crystal & case & functional & result \\
\hline
Ta(CH$_3$)(OH)$_2$Cl$_2$ + H$_2$O → Ta(OH)$_3$Cl$_2$ + CH$_4$ (gas-phase protonolysis) & - & ωB97X-D3(BJ) & entropy of activation at 298 K and 1 bar (singlet pathway, from separated reactants) -155.4 J/(mol K); zero-point energy correction to the activation enthalpy from separated reactants (singlet pathway) 0.1 kJ mol⁻¹ \\
the gas-phase protolysis HfCl4 + CH3CH(CH3)OH → Hf(CH3CH(CH3)O)Cl3 + HCl & - & ωB97X-D3(BJ) & entropy of activation at 298 K and 1 bar (singlet pathway, from separated reactants) -163.6 J/(mol K); zero-point energy correction to the activation enthalpy from separated reactants (singlet pathway) -9.5 kJ mol⁻¹ \\
BCl$_2$OCH$_3$ + CH$_3$OH → BCl(OCH$_3$)$_2$ + HCl (gas-phase protonolysis) & - & ωB97X-D3(BJ) & entropy of activation at 298 K and 1 bar (singlet pathway, from separated reactants) -170.8 J/(mol K); zero-point energy correction to the activation enthalpy from separated reactants (singlet pathway) -1.7 kJ mol⁻¹ \\
gas-phase reaction HfCp2Cl2 + Si(OSiH3)3 → HfCp2Cl + SiCl(OSiH3)3 & second reactant: a molecular model of an E′ centre, which is a threefold Si with an unpaired electron; surface modeled: silica & ωB97X-D3(BJ) & activation entropy at 298 K and 1 bar relative to the separated reactants on the doublet surface -215.9 J/(mol K); zero-point energy correction to the activation enthalpy from separated reactants (doublet pathway) 2.8 kJ mol⁻¹ \\
the gas-phase oxygen transfer Pt(CH2CHCH2)2 + N2O → PtO(CH2CHCH2)2 + N2 & - & ωB97X-D3(BJ) & entropy of activation at 298 K and 1 bar (singlet pathway, from separated reactants) -114.2 J/(mol K); zero-point energy correction to the activation enthalpy from separated reactants (singlet pathway) -7.7 kJ mol⁻¹ \\
the gas-phase ligand exchange Ir(hfac)(CO)2 + SiH2Cl2 → IrCl(CO)2 + SiH2ClOC(CF3)(CHC(CF3)(O)) & hfac: hexafluoroacetylacetonate & ωB97X-D3(BJ) & entropy of activation at 298 K and 1 bar (singlet pathway, from separated reactants) -182.1 J/(mol K); zero-point energy correction to the activation enthalpy from separated reactants (singlet pathway) 2.3 kJ mol⁻¹ \\
GeCl$_4$ + CH$_3$C(O)OH → GeCl$_3$OC(CH$_3$)(O) + HCl (gas-phase protonolysis) & - & ωB97X-D3(BJ) & entropy of activation at 298 K and 1 bar (singlet pathway, from separated reactants) -164.9 J/(mol K); zero-point energy correction to the activation enthalpy from separated reactants (singlet pathway) -10.4 kJ mol⁻¹ \\
the gas-phase protolysis GeHF3 + HF → GeF4 + H2 & - & ωB97X-D3(BJ) & entropy of activation at 298 K and 1 bar (singlet pathway, from separated reactants) -131.2 J/(mol K); zero-point energy correction to the activation enthalpy from separated reactants (singlet pathway) -2.4 kJ mol⁻¹ \\
homogeneous gas reaction SiCl(CH$_3$)$_3$ + CH$_3$ → Si(CH$_3$)$_3$ + CH$_3$Cl (abstraction route) & - & ωB97X-D3(BJ) & activation entropy at 298 K and 1 bar relative to the separated reactants on the doublet surface -117.1 J/(mol K); zero-point energy correction to the activation enthalpy from separated reactants (doublet pathway) 11.5 kJ mol⁻¹ \\
gas-phase oxidative addition CuCp + HCl → CuHCpCl & - & ωB97X-D3(BJ) & ΔS‡(298 K, 1 bar) from separated reactants on the triplet surface -102.2 J/(mol K); change in zero-point energy on going from the free reactants to the triplet transition state -8.9 kJ mol⁻¹ \\
gas-phase ligand exchange MoO2(acac)2 + SiH2Cl2 → MoO2(acac)Cl + SiH2ClOC(CH3)(CHC(CH3)(O)) & acac: acetylacetonate & ωB97X-D3(BJ) & entropy of activation at 298 K and 1 bar (singlet pathway, from separated reactants) -198.2 J/(mol K); zero-point energy correction to the activation enthalpy from separated reactants (singlet pathway) 4.9 kJ mol⁻¹ \\
vapor-phase protolysis InCp + CH$_3$OH → In(CH$_3$O) + C5H6 & - & ωB97X-D3(BJ) & entropy of activation at 298 K and 1 bar (singlet pathway, from separated reactants) -139.8 J/(mol K); zero-point energy correction to the activation enthalpy from separated reactants (singlet pathway) -10.2 kJ mol⁻¹ \\
the gas-phase oxidative addition Rh(Me-amd)(CO)2 + CH3CH2I → Rh(Me-amd)(C2H5)I(CO)2 & Me-amd: N,N'-dimethylacetamidinate & ωB97X-D3(BJ) & entropy of activation at 298 K and 1 bar (singlet pathway, from separated reactants) -182.6 J/(mol K); zero-point energy correction to the activation enthalpy from separated reactants (singlet pathway) -1.2 kJ mol⁻¹ \\
abstraction Ta(CH$_3$)$_3$Cl$_2$(g) + Cl(g) → Ta(CH$_2$)(CH$_3$)$_2$Cl$_2$(g) + HCl(g) & - & ωB97X-D3(BJ) & activation entropy at 298 K and 1 bar relative to the separated reactants on the doublet surface -116.1 J/(mol K); zero-point energy correction to the activation enthalpy from separated reactants (doublet pathway) -16.5 kJ mol⁻¹ \\
silyl-transfer reaction WOCl$_4$ + Si$_2$Cl$_6$ → WO(SiCl$_3$)Cl$_3$ + SiCl$_4$ in the gas phase & - & ωB97X-D3(BJ) & entropy of activation at 298 K and 1 bar (singlet pathway, from separated reactants) -196.7 J/(mol K); zero-point energy correction to the activation enthalpy from separated reactants (singlet pathway) 2.3 kJ mol⁻¹ \\
the gas-phase ligand exchange SiH(N(CH3)2)3 + GeH4 → SiH2(N(CH3)2)2 + GeH3N(CH3)2 & - & ωB97X-D3(BJ) & entropy of activation at 298 K and 1 bar (singlet pathway, from separated reactants) -166.8 J/(mol K); zero-point energy correction to the activation enthalpy from separated reactants (singlet pathway) 11.4 kJ mol⁻¹ \\